Computed values

## manganese atom replacing aluminum at the Σ3 [1-10](112) symmetric tilt grain boundary in NiAl of CsCl type, substitutional at the most open Al site, one solute per 0.80 nm²
r2SCAN results
remark: not checked against measurements
E_seg relative to a substitutional site in bulk NiAl (negative if bound): 0.04 eV

## the gas-phase dissociative ionization e⁻ + nPrSH → nPr + SH⁺ + 2 e⁻, parent molecule: 1-propanethiol
CCSD(T)//ωB97X-D3(BJ) results
remark: not checked against measurements
thermochemical threshold E_th(0 K): 13.47 eV